First-principles data

- Sc4AsTe3 (P63/mmc): r²SCAN+rVV10 Wulff-shape surface energy Σγ_hkl A_hkl/ΣA_hkl 0.963 J/m², percentage area of the main crystallographic form in the equilibrium habit 46 %, particle flatness (Wulff model) 1, elongation of the equilibrium morphology 1.21, sphericity of the Wulff shape 0.93, formation energy E_f of 5 nm NPs -1.278 eV/atom
- triclinic Lu4Zr3O12 (No. 2): DFT (r2SCAN) Wulff-shape surface energy Σγ_hkl A_hkl/ΣA_hkl 1.109 J/m², percentage area of the main crystallographic form in the equilibrium habit 27 %, particle flatness (Wulff model) 1.1, elongation of the equilibrium morphology 1.07, sphericity of the Wulff shape 0.86, formation energy E_f of 5 nm NPs -3.697 eV/atom
- Sc3O (P6322), face: (0 0 1): DFT-PBEsol Wulff-shape surface energy Σγ_hkl A_hkl/ΣA_hkl 1.30 J/m², particle flatness (Wulff model) 1, elongation of the equilibrium morphology 1.1, sphericity of the Wulff shape 0.96, formation energy E_f of 5 nm NPs -1.344 eV/atom, area fraction of {001} facets in the Wulff shape 6.1 %
- YCu5Si3 (Pnma): DFT (r2SCAN) Wulff-shape surface energy Σγ_hkl A_hkl/ΣA_hkl 1.362 J/m², particle flatness (Wulff model) 1.05, elongation of the equilibrium morphology 1.04, sphericity of the Wulff shape 0.95, formation energy E_f of 5 nm NPs -0.178 eV/atom